Simulation summary

1. reduced-density amorphous InGaZnO₄ (ρ = 5.24 g cm⁻³), O atom (bonded to 1 In, 1 Ga and 1 Zn at 1.86 to 2.10 Å), quenched, defect-free, sample ID 5: r2SCAN with semicore states (remark: such values missed their lab check; a learned potential made the glass) ¹⁷O NMR quadrupolar coupling parameter C_Q 5.75 MHz